Within PBEsol, HfZr$_3$Cr$_2$N$_6$ in P$\bar{3}$m1 (with the lattice vectors of HfZr$_3$Mo$_2$N$_6$) (remark: doubtful) is found to have a theoretical E$_g$ of 0.00 eV.
Within LDA, Co2SiO4 in Fd-3m (-1.5% biaxial strain in the (001) plane) is found to have a theoretical E$_g$ of 0.00 eV.
Within HSE06, HfWO$_5$ in I4mm is found to have a theoretical E$_g$ of 2.99 eV.
NbTaC$_2$ in P4/mmm was studied in optB88-vdW, where its theoretical E$_g$ equals 0.00 eV.